Simulation summary

With r2SCAN + Kubo-Greenwood on PBEsol geometries, we obtain for randomly distributed substitutional Ag on Rh sites in Rh (rhodium metal) (space group Fm3̄m) (12.0 defects per 100 lattice sites, static lattice, directionally averaged) a residual electrical resistivity of 26.0 μΩ-cm and a residual resistivity per unit defect concentration of 2.2 μΩ cm per % of sites. Calculations on Ca/Mo co-substituted Pca2₁ ZrO₂ (Ca on 6.25% of cation sites, Mo on 6.25% of cation sites) (mechanically free, single SQS configuration Zr₂₈Ca₂Mo₂O₆₄, uniform polarization flip, spacer layers turn polar and polar layers turn into spacers) with r2SCAN+rVV10 yield an average displacement of the anions with respect to the cations of 0.563 Å and an anion effective charge Z_eff averaged over its displacement of -1.99 e. With DFT (r2SCAN), we obtain for the Ga vacancy at the Ga-core 30° Shockley partial in GaP (gallium phosphide) (space group F4̄3m) (Burgers vector 1/6⟨112⟩, line along ⟨110⟩, glide plane (111), core structure: glide set, with its core atoms paired along the line, one defect per 15.4 Å of line) (remark: not checked against measurements; includes the potential of a charged line, which depends on the cell) a core-site defect level (+2/0) above bulk E_v of 0.46 eV and a core-site defect level (0/-1) above bulk E_v of 0.61 eV. Calculations on a Zn atom (bonded to 3 O and 1 H; to 3 O without the defect; 1.69 Å from the defect) at an O vacancy with one H 2.2 Å away (charge -1; as H on metal; the missing O was bonded to 2 Ga and 1 Zn; the metals nearest to the vacant site are Ga at 1.2 Å, Zn at 1.9 Å, Ga at 2.4 Å, Ga at 2.7 Å and Zn at 3.1 Å) in amorphous ternary oxide containing gallium and zinc in a mole ratio of 2 to 1 with DFT (r2SCAN) (remark: not checked against measurements; a learned potential made the glass; metals trap two of the electrons; without the cell's charged background, about 0.2 eV higher per unit of positive charge; with the core hole its sign may differ) yield a Zn 1s binding energy shift in the initial-state approximation, relative to the Zn mean in the pristine film of 0.42 eV and a Zn 1s BE shift (initial state only, same atom, defective minus pristine) of -0.26 eV. Calculations on the point defect Pdᵢ in zinc-blende gallium antimonide (space group F4̄3m) (each chemical potential set to the energy per atom of the pure element) with rev-vdW-DF2 with HSE06 band edges (remark: an unsure finite-size correction; a lower state may be missing; not checked against measurements) yield a midgap formation energy of 0.64 eV and a favoured charge state with the Fermi energy at the middle of the band gap of 0.00 e. With DFT (r2SCAN), we obtain for the point defect K_Mg in ordered Mg₀.₁₂₅Zn₀.₈₇₅Se (space group F4̄3m) (alloy with ordered site occupancies) a Q_Bader(K), q = +1 of 0.79 e and a Q_Bader(K), q = -1 of 0.75 e. Calculations on Ta(CH₃O)₅(ads) on nitrogen-terminated ε-TaN(101̄1) with optB88-vdW//rev-vdW-DF2 (remark: the same calculation in rev-vdW-DF2 missed its lab check; some starts fell apart, so it may be short-lived) yield an adsorption energy E_ads (negative = bound) of -4.81 eV and an E_form using solid Ta and CH₄, H₂O and H₂ gases as references of -3.32 eV. With DFT-PBEsol, we obtain for Si segregant at the coincidence interface between Rh(111) and β-Si₃N₄(0001) (Γ = 1/1.56 atoms/nm², 25:3 interface supercell, twisted by 30°, Si₃N₄ lattice strained 2% and 2%) (remark: the same calculation in r2SCAN missed its lab check; an idealized interface, with no sites tried inside the Si3N4; the fracture surfaces are metastable; includes a transfer of charge that parted faces wouldn't have) a solute-induced change in the work of separation per solute atom in the Rice-Wang model, solute on the Si₃N₄ side after fracture (negative = embrittling) of 2.03 eV. With HSE06-D3(BJ)//r2SCAN+rVV10, we obtain for the ligand transfer F* + AlH(CH3)2 → H* + AlF(CH3)2, which hands H to a top Al atom (originally bonded to 5 F) on amorphous AlF₃ (cell area 1.39 nm²) (remark: not checked against measurements; one site of one small amorphous model) a reactant adsorption energy before reaction (negative means binding) of -1.92 eV, a ΔE (separated reactants → separated products) of -0.17 eV, a ΔE_rxn (separated reactants → adsorbed products, before desorption) of -1.42 eV and an E_des(product) of 1.26 eV. With DFT-PBEsol, we obtain for interstitial H at the Σ3 (112)[1-10] symmetric tilt grain boundary in diamond-cubic Si (charge state 0, single solute atom in a 1.45 nm² boundary cell) (remark: not checked against measurements) a minimum segregation energy over all sites, relative to an interstitial site in bulk Si (negative if bound) of -0.34 eV. With transition-state theory with Eckart tunneling on PBE0-D3(BJ)//ωB97X-D3(BJ), we obtain for the gas-phase abstraction Ru(acac)3 + H → Ru(CH3C(O)CHC(CH2)O)(acac)2 + H2 (acac: acetylacetonate) (remark: not checked against measurements) a log₁₀[k_∞(100 °C)/(cm³ molec⁻¹ s⁻¹)] of -12.6, a log₁₀[k_∞(200 °C)/(cm³ molec⁻¹ s⁻¹)] of -12.3, a log₁₀[k_∞(300 °C)/(cm³ molec⁻¹ s⁻¹)] of -12.0 and a log₁₀[k_∞(400 °C)/(cm³ molec⁻¹ s⁻¹)] of -11.8. With harmonic transition-state theory on optB88-vdW//rev-vdW-DF2, we obtain for the reaction SiBrCH3* → CH3* + SiBr* on Mo(110) (remark: the same calculation in rev-vdW-DF2 missed its lab check on barriers) a log10(k_f/s⁻¹) at 200 °C of 9.0, a log10(k_f/s⁻¹) at 300 °C of 9.7 and a log10(k_f/s⁻¹) at 400 °C of 10.2. Calculations on a C atom (in C3H9Si; bonded to 3 H and Si; C-Si 1.88 Å) of reacted SiHMe3 (split into C3H9Si (on Hf and O) and H (on Hf)) on clean (001)-oriented monoclinic HfO₂ surface (coverage = 0.95/nm2) with r2SCAN+rVV10 (remark: the surface is metastable, as it has a lower form; other products may be lower) yield a minimum bond distance r_min(C–H) of 1.09 Å, a length of the longest carbon–hydrogen bond of 1.11 Å and a vertical offset Δz from the highest non-H atom of the pre-adsorption surface of 1.6 Å. With DFT (r2SCAN), we obtain for an In atom (bonded to 5 O; 2.61 Å from the defect) at interstitial H (charge -1; as a hydroxyl; nearest metals Ga at 2.5 Å, Ga at 2.6 Å, In at 2.6 Å, Ga at 2.8 Å and In at 2.8 Å) in amorphous ternary oxide containing indium and gallium in a mole ratio of 1 to 2 (remark: not checked against measurements; a learned potential made the glass; metals trap two of the electrons, and in HSE06 such forms are almost never as stable as charge +1; includes a lasting rearrangement of the glass; without the cell's charged background, about 0.2 eV higher per unit of positive charge; with the core hole its sign may differ) an In 1s binding energy shift in the initial-state approximation, relative to the In mean in the pristine film of 0.09 eV and an In 1s BE shift (initial state only, same atom, defective minus pristine) of 0.09 eV. With DFT (r2SCAN), we obtain for SiO2 (space group P42/mnm) (rutile-type structure, in tension along [100], other stresses relaxed) (remark: past the first instability in r2SCAN) a ρv² of the slowest elastic wave at 12.5% elongation of 89.8 GPa, a ρv² of the slowest elastic wave at 15% elongation of 58.0 GPa and a ρv² of the slowest elastic wave at 17.5% elongation of 26.7 GPa. Calculations on substitutional Mg on Mo sites at the MoSi₂(110)/TiN(111) interface (tetragonal MoSi₂, Ti-terminated TiN) (Γ = 1/0.71 atoms/nm², 4:9 interface supercell, twisted by 0.1°, TiN lattice strained 0.9% and 0.6%) with RPBE (remark: the same calculation in r2SCAN missed its lab check; an idealized interface, with no sites tried inside the TiN; the conductor would break within itself first) yield a solute-induced change in the work of separation per solute atom in the Rice-Wang model, solute on the TiN side after fracture (negative = embrittling) of -0.75 eV.